First-principles data

| Formula | Space group | System | Functional | Remark | Result |
|---|---|---|---|---|---|
| clean β-Si3N4(0001) surface | - | N atom (bonded to 2 C and Hf, and to Si of the surface; one of 3 alike) of intact adsorbed Hf(NMe2)4, coverage = 0.67/nm2 | r²SCAN ΔSCF on r²SCAN+rVV10 geometries | not checked against measurements; the surface is metastable, as it has a lower form; partly dissociated, with a bond stretched by over 18% | N 1s core-level shift with respect to N bound to 2 C and Hf in gas-phase Hf(NMe2)4 1.69 eV; initial-state (IS) shift of the N 1s core-electron binding energy from that of N attached to 2 C and Hf in gaseous Hf[N(CH₃)₂]₄ 2.72 eV; final-state contribution to the N 1s binding energy shift relative to N bonded to 2 C and Hf in gas-phase Hf(NMe2)4 -1.03 eV |
| wurtzite aluminium nitride | P63mc | technetium on the aluminum site (Tc(Al)), charge 0, atom: N with 3 Al at 1.87 to 1.88 Å and 1 Tc at 1.99 Å, 2.0 Å from the defect | HSE06 ΔSCF on r²SCAN geometries | such values missed their lab check | N 1s BE shift vs. pristine crystal -0.05 eV |
| bare Ru(0001) | - | N atom (bonded to 2 C and Si, and to Ru of the surface; one of 3 alike) of intact adsorbed SiH(NMe2)3, coverage 0.99 per nm² | PBEsol ΔSCF on r²SCAN+rVV10 geometries | not checked against measurements; at best metastable, as a reacted form is lower | N 1s CLS (ref.: N bonded to 2 C and Si in SiH(NMe2)3 gas, WF of adsorbate-free surface added) 1.03 eV |
| surface-hydroxylated m-HfO2(-111) (2.3 OH_t and 2.3 OH_br per nm²) | - | N atom (in C4H12NSi; bonded to 2 C and Si, and to Hf of the surface) of the adsorbed product of the step O-H* + SiMe2(NMe2)2 → O-SiMe2(NMe2)* + HNMe2, coverage = 0.76/nm2 | HSE06 ΔSCF on r²SCAN+rVV10 geometries | not checked against measurements; the product may have lower forms | N 1s core-level binding energy minus that of N bonded to 2 C and one Si in SiMe2(NMe2)2(g) 0.38 eV |
| bare CoSi2(111), ending in a Si-Co-Si trilayer | - | N atom (bonded to 2 C and Ta; N-C 1.45 to 1.46 Å, N-Ta 1.98 Å) of intact adsorbed Ta(NMe2)5, coverage 0.91 per nm² | RPBE ΔSCF on r²SCAN+rVV10 geometries | not checked against measurements; at best metastable, as a reacted form is lower; the hole is probably overscreened in this small cell; a charge-transfer final state, so the main line may lie higher | core-level N 1s binding-energy shift (relative to N bonded to 2 C and Ta in gaseous Ta(NMe2)5, 1.45, 1.45 and 1.98 Å from its heavy neighbours, after adding the adsorbate-free surface's work function) 1.04 eV |
| Si3N4-covered GaN(1-100) | - | N atom (bonded to 2 Si at 1.69 to 1.72 Å and 1 Ga at 1.91 Å; 0.9 Å into the amorphous Si3N4 from the interface) in a stack | r²SCAN ΔSCF on HSE06 geometries | atoms' shifts narrowly missed their lab check; one small model of the interface; includes this model's interface dipole | N 1s core-electron binding energy shift (ΔCEBE), with the GaN interior average set to zero -0.78 eV |
| Si(100)(2×1) with 0.5 ML OH and 0.5 ML H paired on each dimer, with OH confined to one side of the row | - | N atom (in N2, which has no bond to the surface; bonded to N; one of 2 alike) of reacted N2O (split into N2 (with no bond to the surface) and O (on Si)), coverage = 0.85/nm2 | r²SCAN ΔSCF on r²SCAN+rVV10 geometries | not checked against measurements; other products may be lower; less sure, as electrons probably drifted into a level that the hole pulls down; a charge-transfer final state, so the main line may lie higher | ΔBE(N 1s) vs. N bonded to N in N2O(g) -2.74 eV; screening contribution to the N 1s binding energy shift vs. N bonded to N in gaseous N2O -3.15 eV |
| wurtzite gallium(III) nitride | - | gallium self-interstitial (Ga(i)), charge +3, atom: N with 5 Ga at 1.95 to 2.14 Å, 1.9 Å from the defect | PBEsol ΔSCF on r²SCAN geometries | such values missed their lab check | N 1s BE shift vs. pristine crystal 1.69 eV |
| sinoite (disilicon dinitride oxide) | - | aluminum–vacancy defect pair (Al(Si)–V(O)), charge +1, atom: N with 2 Si at 1.70 to 1.71 Å and 1 Al at 1.75 Å, 1.7 Å from the defect | HSE06 ΔSCF on r²SCAN geometries | such values missed their lab check | N 1s BE shift vs. pristine crystal 0.15 eV |
| OH-terminated α-cristobalite SiO2(101) bearing 4.9 single Si–OH groups per square nanometer | - | N atom (in C4H14N3Zr; bonded to 2 C and Zr; one of 2 alike) of the adsorbed product of the step O-Zr(NMe2)3* + NH3 → O-Zr(NH2)(NMe2)2* + HNMe2 (earlier: Zr(NMe2)4 binds at O-H and loses NMe2 as HNMe2), coverage = 0.61/nm2 | HSE06 ΔSCF on r²SCAN+rVV10 geometries | not checked against measurements; the product may have lower forms | N 1s BE shift vs. N bonded to 2 C and Zr in TDMAZ vapor 0.16 eV |
| bare NiAl(110) | - | N atom (bonded to 3 C and Al) of intact adsorbed AlH3(NMe3), coverage 1.08 per nm² | PBEsol ΔSCF on r²SCAN+rVV10 geometries | not checked against measurements; the hole is probably overscreened in this small cell | core-level N 1s binding-energy shift (relative to N bonded to 3 C and Al in gaseous AlH3(NMe3), after adding the adsorbate-free surface's work function) -0.34 eV |
| bare Mo(110) | - | N atom (in C4H12N2Sn; bonded to 2 C and Sn, and to Mo of the surface) of reacted Sn(NMe2)4 (split into C4H12N2Sn (on Mo) and 2 × C2H6N (on Mo)), coverage 0.89 per nm² | r²SCAN ΔSCF on r²SCAN+rVV10 geometries | not checked against measurements; other products may be lower | N 1s binding energy shift with respect to N bound to 2 C and one Sn in gas-phase TDMASn after adding the work function of the adsorbate-free surface -0.31 eV; N 1s core-level shift in the initial-state approximation, referenced to N with 2 C and one Sn as bonded neighbors in gaseous Sn[N(CH3)2]4, with the pre-adsorption work function added 2.06 eV; final-state (screening) part of the N 1s shift (relative to N bonded to 2 C and Sn in gaseous Sn(NMe2)4, after adding the adsorbate-free surface's work function) -2.37 eV |
| h-boron nitride | - | hydrogen interstitial (H(i)), at the measured lattice, charge -1, atom: N with 3 B at 1.42 to 1.54 Å, 2.2 Å from the defect | HSE06 ΔSCF on r²SCAN geometries | such values missed their lab check | N 1s BE shift vs. pristine crystal -1.99 eV |
| clean W(110) surface | - | N atom (in C6H6N; bonded to H and C, and to 2 W of the surface) of the adsorbed product of the step aniline → NHPh* + H* (aniline dissociates at a bond to H), coverage = 0.88/nm2 | r²SCAN ΔSCF on r²SCAN+rVV10 geometries | not checked against measurements; the product may have lower forms | core-level N 1s binding-energy shift (relative to N bonded to 2 H and C in gaseous aniline, after adding the adsorbate-free surface's work function) -1.86 eV; initial-state part of the N 1s shift (relative to N bonded to 2 H and C in gaseous aniline, after adding the adsorbate-free surface's work function) 1.56 eV; final-state (screening) part of the N 1s shift (relative to N bonded to 2 H and C in gaseous aniline, after adding the adsorbate-free surface's work function) -3.42 eV |
| monoclinic gallia | - | nitrogen–nitrogen defect pair (N(O)–N(O)), charge +2, on the O site with 3 Ga at 1.84 to 1.94 Å, atom: N with 1 N at 1.25 Å and 2 Ga at 1.99 to 2.18 Å, part of the defect | HSE06 ΔSCF on r²SCAN geometries | such values missed their lab check | N 1s BE shift referenced to the nitrogen-on-oxygen defect with charge -1 5.15 eV |
| amorphous Al2O3 with a surface fluorine density of 7.2 nm⁻² | - | N atom (bonded to 2 C, and to Al of the surface) of intact adsorbed pyridine, coverage = 0.90/nm2 | r²SCAN ΔSCF on r²SCAN+rVV10 geometries | not checked against measurements; one small patch, and a learned potential made the glass; the surface is metastable, as it has a lower form | core-level N 1s binding-energy shift (relative to N bonded to 2 C in gaseous pyridine) 2.16 eV; initial-state part of the N 1s shift (relative to N bonded to 2 C in gaseous pyridine) 3.11 eV; final-state (screening) part of the N 1s shift (relative to N bonded to 2 C in gaseous pyridine) -0.95 eV |